DFT results

crystal  symmetry  system  theory  remark  result
Pb5GeSe6  C2/m, #12  -  DFT (PBEsol)  without LO-TO splitting  highest optical phonon frequency at Γ 149 cm⁻¹
orthorhombic NiGe  Pnma  -2% biaxial strain in the (001) plane  rMS-RPBEl  -  calculated energy band gap 0.00 eV